Calculated properties

Task: estimate the OFR2 result for rhombohedral TaW$_2$Mo$_2$ (R-3m).
Answer: mean density of states in a window of roughly ±0.2 eV centred on E$_F$ 0.422 states/eV per atom

Q: What does r²SCAN give for a (110)-oriented surface of tetragonal Sc$_3$BC$_3$ (P4/mmm) (9.3 Å film)?
A: The mean density of states in a window of roughly ±0.2 eV centred on E$_F$ is 0.157 states/eV per atom.

Q: What does HSE give for a (0001) film of CoNi$_3$Cu$_2$ (about 12 Å thick, with Pt for the outermost Ni) (remark: doubtful: the run may have ended in a false, metastable or unconverged electronic or spin state)?
A: The mean density of states in a window of roughly ±0.2 eV centred on E$_F$ is 0.277 states/eV per atom, the spin polarization ratio near the Fermi energy is -4.58 % and the largest on-site spin moment is 2.305 Bohr magnetons.

Task: estimate the HISS result for a (10-10)-oriented surface of hexagonal Sc$_2$ZnAl$_3$ (P6$_3$/mmc) (9.2 Å film).
Answer: mean density of states in a window of roughly ±0.2 eV centred on E$_F$ 0.537 states/eV per atom

Q: What does HSE give for a (001)-oriented surface of monoclinic Sc$_3$Te$_4$ (C2/m) (12.6 Å film)?
A: The mean density of states in a window of roughly ±0.2 eV centred on E$_F$ is 0.420 states/eV per atom.

Q: What does GGA-PBEsol give for a (10-10)-oriented surface of trigonal FeCo$_3$Pd$_2$ (P-3m1) (4.5 Å film)?
A: The mean density of states in a window of roughly ±0.2 eV centred on E$_F$ is 1.093 states/eV per atom, the spin polarization ratio near the Fermi energy is -67.98 % and the largest on-site spin moment is 2.750 Bohr magnetons.

Q: What does rVV10 give for a sheet of TaMoSe4 (Cm) (2 layers)?
A: The mean density of states in a window of roughly ±0.2 eV centred on E$_F$ is 0.262 states/eV per atom.

Q: What does GGA-PBEsol give for a (100)-oriented surface of tetragonal YAg$_8$ (I4/mmm) (8.8 Å film) (remark: doubtful)?
A: The mean density of states in a window of roughly ±0.2 eV centred on E$_F$ is 0.478 states/eV per atom.